Crystal  Space group  Theory  Calculated least direct gap [eV]  Density [g/cm³]
Fe2MoO4 (molybdenum ferrite)  P4122  HSE06  1.37  5.77